Computed values

[r²SCAN] K4Na4O2ICl3 [Amm2] (remark: doubtful: the cell and its end members may not have kept one structure): energy relative to the composition-weighted average of K2Na2OI2 and K2Na2OCl2 in their I4/mmm forms = 10.09 meV atom⁻¹